First-principles data

| formula | case | theory | sphere-integrated magnetic moment on the Ru after 14.69 fs [μB] | sphere-integrated magnetic moment on the Ru after 27.32 fs [μB] | sphere-integrated magnetic moment on the Ru after 43.9 fs [μB] | sphere-integrated magnetic moment on the Ru after 61.88 fs [μB] | sphere-integrated magnetic moment on the Ru after 82.88 fs [μB] | sphere-integrated magnetic moment on the Ru after 109.87 fs [μB] |
|---|---|---|---|---|---|---|---|---|
| Ru(0001), with a quarter layer of O in hcp hollows (2×2) | recoil ejection of Ru from the surface, kick along the outward normal to the Ru atom, which has 9 Ru-Ru bonds to the surface and lies 1.23 Å below the highest atom, 1.01 nm² cell at 0 K, one trajectory after a recoil of 8.108 eV | r²SCAN molecular dynamics | 1.84 | 2.35 | 2.65 | 2.78 | 2.93 | 3.07 |